DFT results

At the PBEsol level, Sn₄SiGe₃ (space group P3m1, trigonal) shows a DOS near EF (about ±0.2 eV) of 0.119 states/eV per atom.